Calculated properties

r2SCAN ΔSCF on r2SCAN+rVV10 geometries predicts that an O atom (bonded to C and Al, and to Hf of the surface) of intact adsorbed AlMe2(OiPr) on fluorinated (-111) face of monoclinic-phase HfO2 carrying 18.3 fluorine atoms per square nanometer (coverage 0.76 per nm²) (remark: its lab check passed, but had no case like this; the surface is metastable, as it has a lower form; a bond of the surface opens) has an O 1s BE (vs. E_vac of the adsorbate-free surface, one-point calibration to experiment) of 539.25 eV, an O 1s relative binding energy (substrate line set to zero) of 1.41 eV, a ΔBE_initial(O 1s) vs. substrate peak of 0.58 eV and a final-state (screening) contribution to the O 1s binding energy shift from the substrate line of 0.83 eV.